## ordered Hf<sub>0.5</sub>Ti<sub>0.5</sub>In<sub>0.5</sub>Al<sub>0.5</sub> in P4mm, tetragonal
PBEsol results
resistivity times mean free path, ρλ (mean over directions): 11.08 10⁻¹⁶ Ω m²
resistivity times mean free path, ρλ (in the basal plane): 8.215 10⁻¹⁶ Ω m²
resistivity times mean free path, ρλ (along c): 36.54 10⁻¹⁶ Ω m²
Poisson's ratio (Hill average): 0.265
longitudinal speed of sound in a polycrystal: 4.844 km/s
transverse speed of sound in a polycrystal: 2.738 km/s

## Mo2Cu in I4/mmm
PBEsol results
resistivity times mean free path, ρλ (mean over directions): 8.153 10⁻¹⁶ Ω m²
resistivity times mean free path, ρλ (in the basal plane): 7.953 10⁻¹⁶ Ω m²
resistivity times mean free path, ρλ (along c): 8.585 10⁻¹⁶ Ω m²
Poisson's ratio (Hill average): 0.360
longitudinal speed of sound in a polycrystal: 5.720 km/s
transverse speed of sound in a polycrystal: 2.678 km/s